| crystal | space group | system | theory | result |
|---|---|---|---|---|
| potassium tungstate | Fd-3m | - | HSE06 hybrid DFT | calculated lowest direct bandgap 6.656 eV |
| strontium bismuth zirconium oxide SrBi2ZrO6 | R3 | at 2 GPa | AM05 | atomic volume 15.4 Å³ per atom |
| Ba3SrC8 | C2 | +5.4% shear strain between [100] and [010] | DD-RSH-CAM+SOC | calculated E_gap 4.85 eV |
| CsZnSbBr6 | P312 | - | r2SCAN meta-GGA | ΔE_f -1.20 eV atom⁻¹ |